Formula  Space group  System  Functional  Remark  Result
lithium calcium silicate (Li2CaSiO4)  I-42m, tetragonal  -  DFT (r2SCAN)  signs depend on the cell's orientation  electrons' part of the Pockels coefficient (r63) 0.21 pm/V; electrons' part of the Pockels coefficient (r41) 0.21 pm/V
silver diphosphide (AgP2)  P21/c, monoclinic  -  DFT (r2SCAN)  without LO-TO splitting  highest zone-center phonon 473 cm⁻¹
tin sesquioxide (Sn2O3)  C2/m, monoclinic  -  r2SCAN and r2SCAN+rVV10  -  highest polar longitudinal frequency 705 cm-1
Nb2O9Sr4  P63/m, hexagonal  p-type transport  HSE06 with spin–orbit coupling  -  highest power factor over relaxation time (300 K) 14 ×10¹⁰ W/(m K² s); highest power factor over relaxation time (600 K) 14 ×10¹⁰ W/(m K² s); highest power factor over relaxation time (900 K) 14 ×10¹⁰ W/(m K² s)
spinel CuS4Zr2  -  -  DFT (r2SCAN)  -  phonon energy below which half of the resistivity at 77 K lies 12 meV
NbP2S8  P-4n2, tetragonal  at 600 K  DFT (r2SCAN)  -  cubic forces at classical thermal displacements percent of harmonic 22; four phonon percent of heat carrying phonons scattering 24; tunnelling percent of conductivity 31
Zr2Se3S3  Pm  -  r2SCAN+rVV10  -  mean phonon frequency (Zr) 187 cm-1; mean phonon frequency (Se) 158 cm-1; mean phonon frequency (S) 245 cm-1
HfZrC2  R-3m  -  PBEsol with spin–orbit coupling  -  phonon-limited resistivity at 300 K 15 μΩ cm